Calculated properties

* orthorhombic auric oxide (010) surface in Fdd2, orthorhombic, 9.6 Å thick layer: DFT-PBE electron affinity (EA) 6.31 eV
* corundum-type indium(III) oxide (0001) surface in R-3c, rhombohedral, 9.7 Å thick layer: DFT-PBEsol electron affinity (EA) 5.09 eV; vs measured: In2O3 (Ia-3): electron affinity = 4.5 eV
* ZnSiN2 in R3m, (11-20) surface, 7.7 Å film: DFT-PBE electron affinity (EA) 4.33 eV
* 2H-tin(IV) sulfide, 2D sheet, 4 monolayers: PBEsol+D3(BJ) electron affinity (EA) 5.19 eV; vs measured: SnS2 (P-3m1): electron affinity = 4.16 eV (single crystal, 300 K, slight surface contamination, possible band bending, XPS and IPES)